Computed values

formula, space group, case, functional, remark, result, observed
CeRh3B2, P6/mmm, -, r2SCAN, the magnetic order is undecided, maximum atomic magnetic moment μ_max 0.89 μB; saturation magnetisation μ_0M_s 0.14 T; absolute spin polarisation at the Fermi level 7 %; energetic preference for ferromagnetism over the lowest-lying alternative ordering 1 meV per magnetic atom, "ordered moment 0.56 μB (CeCo3B2 type, for Ce, localized Ce 4f contribution only, polarized neutron diffraction), saturation moment per atom 0.0633 μB (approximate value)"
BaMg₂O₃, Cmc2₁, no spin, r2SCAN, -, calculated minimum vertical gap between the valence and conduction bands 4.33 eV, -